| formula | case | theory | Si–Ge_LG distance (LG: leaving group) [Å] |
|---|---|---|---|
| first reaction intermediate formed when the HF2⁻ ion cleaves the Si-Ge bond of SiH(GeH3)F-GeH3 (a model cluster for SiGe) in aqueous solution | 3 further explicit waters, etchant at 1 mol/L, associative path; at this point: adduct | B3LYP-D4/C-PCM | 2.401 |